First-principles data

orthorhombic ferrous selenide [Cmme] | LDA | near-Fermi-level density of states (DOS, window half-width ≈ 0.4 eV): 0.729 states/eV per atom | highest spin magnetic moment among all atomic sites: 1.613 μ_B
SnMo₃S₈ [P-6m2] | LDA | near-Fermi-level density of states (DOS, window half-width ≈ 0.4 eV): 0.099 states/eV per atom
MgZn13 [Fm-3c] | BLYP | near-Fermi-level density of states (DOS, window half-width ≈ 0.4 eV): 0.154 states/eV per atom
ordered CoSn₀.₅Si₀.₅ [Imm2], -3% biaxial strain in the (100) plane | LDA | near-Fermi-level density of states (DOS, window half-width ≈ 0.4 eV): 0.646 states/eV per atom
ordered Ba₀.₅Sr₀.₅O₁₀ [P422], +2% uniaxial strain along [110] | LDA | near-Fermi-level density of states (DOS, window half-width ≈ 0.4 eV): 0.593 states/eV per atom
HfWN2 [P-6] | r²SCAN | near-Fermi-level density of states (DOS, window half-width ≈ 0.4 eV): 0.145 states/eV per atom
Ti5HfCN5 [Cm], -1% uniaxial strain along [100] | BLYP | near-Fermi-level density of states (DOS, window half-width ≈ 0.4 eV): 0.372 states/eV per atom
B2 MnAu [Pm-3m], +3% biaxial strain in the (111) plane | AM05 | near-Fermi-level density of states (DOS, window half-width ≈ 0.4 eV): 0.587 states/eV per atom
ScMnCo [Amm2], -2% biaxial strain in the (100) plane | PBE | near-Fermi-level density of states (DOS, window half-width ≈ 0.4 eV): 1.047 states/eV per atom | spin polarization P close to the Fermi level: 0.28 % | highest spin magnetic moment among all atomic sites: 2.071 μ_B | energy difference ΔE with respect to the unstrained lattice: 9.465 meV/atom | avg. in-plane stress (+ = tension): -5.602 GPa
VSn₃S₈ [P2/m], +1.5% uniaxial strain along [100] | LDA | near-Fermi-level density of states (DOS, window half-width ≈ 0.4 eV): 0.356 states/eV per atom | spin polarization P close to the Fermi level: 35.89 % | highest spin magnetic moment among all atomic sites: 0.701 μ_B
Ta₄WTiC₆ [C2/m], +1.2% biaxial strain in the (100) plane | vdW-DF-cx | near-Fermi-level density of states (DOS, window half-width ≈ 0.4 eV): 0.332 states/eV per atom | energy difference ΔE with respect to the unstrained lattice: 5.931 meV/atom | avg. in-plane stress (+ = tension): 7.293 GPa
WSiC₂ [Cm], -1.6% biaxial strain in the (001) plane | r²SCAN | near-Fermi-level density of states (DOS, window half-width ≈ 0.4 eV): 0.308 states/eV per atom | energy difference ΔE with respect to the unstrained lattice: 9.871 meV/atom | avg. in-plane stress (+ = tension): -8.495 GPa